DFT results

crystal; symmetry; functional; result
monoclinic SrSiO₂(OH)₂; Cc; HSE06; "complexity factor of the electrons in HSE06 1; electron mass in HSE06, in the lightest direction 0.43 mₑ; electron mass in HSE06, in the heaviest direction 0.47 mₑ; least vertical distance from the electrons' band to the next, near its edge, in HSE06 1.43 eV; assured complexity factor of the electrons in HSE06 1; assured density-of-states mass of the electrons in HSE06 0.44 mₑ"
trigonal CdAs₂O₆; P3̄1m; HSE06; "complexity factor of the electrons in HSE06 1; electron mass in HSE06, in the lightest direction 0.28 mₑ; electron mass in HSE06, in the heaviest direction 0.34 mₑ; assured complexity factor of the electrons in HSE06 1; assured density-of-states mass of the electrons in HSE06 0.30 mₑ; least vertical distance from the electrons' band to the next, near its edge, in HSE06, up to 5 eV 3.11 eV"